Calculated properties

PdNi$_4$(100) surface in C2/m, film 3.6 angstroms in thickness by PBEsol -> ⟨d$_{NN}$⟩ 2.398 Å, distance between the top and bottom atomic planes of the slab 2.549 Å, minimum nearest-neighbour distance 2.367 Å
Ca$_2$HfZrSb$_4$ in P2/m, neutral Zr antisite on the Hf site, pure-element reservoirs, 32-atom supercell by PBEsol -> formation enthalpy -0.32 eV
InAu2Sb in P-6m2, (11-20) surface, 6.5 Å film by r2SCAN (remark: doubtful) -> N(E) within ~0.2 eV of E$_F$ 0.499 states/eV per atom
NaOsO3 in Pnma, (100) surface, 10.7 Å film by TM (remark: doubtful) -> N(E) within ~0.2 eV of E$_F$ 0.328 states/eV per atom
SrCa$_2$Mg$_3$O$_6$ in C2/m by RS-DDH -> computed bandgap energy 6.35 eV
Cu$_4$Al$_3$(11$\bar{2}$0) surface in R3m, film 4.1 angstroms in thickness by HISS -> computed bandgap energy 0.00 eV [experimental value: bulk Cu4Al3 (monoclinic): band gap = 0 eV (metallic, no gap)]
Zr4ZnGa in P4/mcc, (101) surface, 6.1 Å film by PBEsol -> N(E) within ~0.2 eV of E$_F$ 1.168 states/eV per atom
Zn$_3$CdTa$_2$N$_6$ in C2 by DD-r2SCANH -> computed bandgap energy 2.66 eV
HfPt$_4$Se$_9$Te in P3m1, neutral Se vacancy defect (site 6 of 9), pure-element reservoirs, 45-atom supercell by rVV10 -> formation enthalpy 1.73 eV
InGaSSe(110) surface in Pmn2$_1$, film 11.8 angstroms in thickness by HSE06 (remark: doubtful: the cells may differ in a second way, such as a distortion that only some of them made, so their differences needn't come from the stated change) -> VBM depth below vacuum 5.84 eV
Fe$_2$Pd in Fd$\bar{3}$m, neutral Fe antisite on the Pd site, 24-atom supercell by rMS-RPBEl -> N(E) within ~0.4 eV of E$_F$ 0.734 states/eV per atom, spin polarization near the Fermi level -34.75 %, net μ$_{spin}$ per cell 48.53 μ_B, largest local magnetic moment (spin contribution) 3.031 μ_B
Ba8La in I4/mmm by vdW-DF3-opt2 (remark: doubtful: it includes the strain energy of another functional's geometry) -> E$_{form}$ 0.10 eV per atom
CaAuBi in F-43m, (110) surface, 4.8 Å film by HSE06 -> computed bandgap energy 0.27 eV
minium (Pb$_3$O$_4$), Pb-site Rh (6-fold site), sublattice concentration 1/12 by DD-r2SCANH -> net μ$_{spin}$ per cell 1 μ_B, largest local magnetic moment (spin contribution) 0.599 μ_B
SrBi2SnO6 in R3, neutral Bi vacancy (site 1 of 2), 30-atom cell by HSE06 -> computed largest gap near E$_F$ 1.486 eV, computed energy gap between occupied and unoccupied states 0.469 eV, largest local magnetic moment (spin contribution) 0.150 μ_B
A15 V$_3$Co, Co-site Au, sublattice concentration 1/8 by HSE06 -> N(E) within ~0.4 eV of E$_F$ 0.682 states/eV per atom
Pd$_4$Ge$_4$Se$_3$S in P1 by PET-OMat-S (machine-learned potential) -> bulk elastic modulus 97 GPa
Sc$_4$GaAlN$_2$(11$\bar{2}$0) surface in P$\bar{6}$m2, film 6.4 angstroms in thickness by HISS (remark: doubtful) -> N(E) within ~0.2 eV of E$_F$ 0.364 states/eV per atom
BaSr$_2$Zn in P4mm, neutral Zn vacancy defect, 32-atom supercell by r2SCAN -> mean radial shift ⟨Δr⟩ of the defect's first neighbours (negative if inward) 0.063 Å, maximum host-atom displacement 0.068 Å
Fe$_3$CoNi$_4$ in R3m, Ni-site Ga (site 4 of 4), doped with 25% gallium by PBEsol -> a 2.528 Å, c 48.34 Å, average distance from the dopant site to its 12 nearest neighbors 2.525 Å, change in average atomic volume 5.774 %
GaBiTe2 in R-3m, (10-10) surface, 5.1 Å film by LDA -> electron affinity χ 4.44 eV
Zr2Ta3C5 in C2/m, N substituting for C (site 3 of 3), 1 in 15 by r2SCAN+SOC -> N(E) within ~0.4 eV of E$_F$ 0.237 states/eV per atom
CaGa3Al in I4mm, (100) surface, 8.6 Å film by LDA+SOC (remark: doubtful: it includes the strain energy of another functional's geometry) -> E$_{surf}$ 0.89 J m⁻²
Li2InGaSe4 in I-4, neutral In vacancy, 40-atom cell by mBJ -> net μ$_{spin}$ per cell 1 μ_B, largest local magnetic moment (spin contribution) 0.146 μ_B